Calculated properties

Formula	Symmetry	Theory	⟨dNN⟩ (Bi site, 5-fold coordination) [angstrom]
BiAl3O6	Pm	PBE	2.387